Calculations on a N vacancy defect in PtN2S2 (space group C2/m, No. 12) with hybrid DFT (HSE06) yield a trap level Et − Ev (1+/0) of 0.11 eV, a trap depth Ec − Et (1+/0) of 2.56 eV, a trap level Et − Ev (0/2-) of 2.50 eV and a trap depth Ec − Et (0/2-) of 0.17 eV.

With r2SCAN+rVV10 with HSE06 band edges, we obtain for a Ca vacancy defect in olivine-type Ca2SiSe4 (on the 4c site with fractional coordinates (0.23, 0.25, 0.48)) a trap level Et − Ev (1-/2-) of 1.49 eV and a trap depth Ec − Et (1-/2-) of 1.96 eV.

With r2SCAN with HSE06 band edges, we obtain for a Hf vacancy defect in Hf2ON2 (space group P1, No. 1) (position 1a, x/a = 0.3, y/b = 0.04, z/c = 0.75) (remark: further charges may be stable) a trap level Et − Ev (2+/4-) of 1.32 eV and a trap depth Ec − Et (2+/4-) of 1.84 eV.

Calculations on C at the As position in AuGeAs (space group C2, No. 5) with r2SCAN with HSE06 band edges yield a trap level Et − Ev (0/1-) of 0.00 eV and a trap depth Ec − Et (0/1-) of 0.45 eV.